Task: estimate the r2SCAN+rVV10 result for the (100) surface of Sr8BiSb3Se2 (C2).
Answer: surface energy γ 0.62 J m-2

Task: estimate the DFT-r2SCAN result for a (001)-oriented surface of tetragonal YTaIr2Sb2 (I-42d, no. 122).
Answer: surface energy γ 1.79 J m-2

Q: What does DFT-r2SCAN give for a (110)-oriented surface of tetragonal ZnGa2GeN4 (I-42m, no. 121)?
A: The surface energy γ is 1.99 J m-2.

Task: estimate the DFT-r2SCAN result for a (210)-oriented surface of cubic ordered Sr0.25Ca0.75Cl2 (Pm-3m, no. 221).
Answer: surface energy γ 0.32 J m-2

Task: estimate the r2SCAN+rVV10 result for the (021) surface of Cs4Te2Se3S (Pm).
Answer: surface energy γ 0.30 J m-2

Task: estimate the r2SCAN+rVV10 result for a (100)-oriented surface of triclinic Tl2PdAs4Se8 (P-1, no. 2) (remark: perhaps lowered by a distortion).
Answer: surface energy γ 0.17 J m-2

Q: What does r2SCAN+rVV10 give for a (010)-oriented surface of orthorhombic BiSn2Te3 (Cmcm, no. 63)?
A: The surface energy γ is 0.27 J m-2.

Q: What does DFT-PBEsol give for a (111)-oriented surface of tetragonal Mg2NiZnGe2 (P-4m2, no. 115) (nonmagnetic calculation)?
A: The surface energy γ is 0.97 J m-2.

Q: What does DFT-r2SCAN give for the (100) surface of zinc-blende MnSe (F-43m)?
A: The surface energy γ is 0.69 J m-2.

Task: estimate the DFT-PBEsol result for a (211)-oriented surface of cubic Ca2Ta2O6F (Fd-3m, no. 227) (remark: perhaps lowered by a distortion).
Answer: surface energy γ 0.94 J m-2

Q: What does r2SCAN+rVV10 give for a (110)-oriented surface of orthorhombic Ta2As (Pnnm, no. 58)?
A: The surface energy γ is 2.23 J m-2.

Q: What does DFT-r2SCAN give for a (110)-oriented surface of γ-TeO2 (P212121, no. 19)?
A: The surface energy γ is 0.41 J m-2.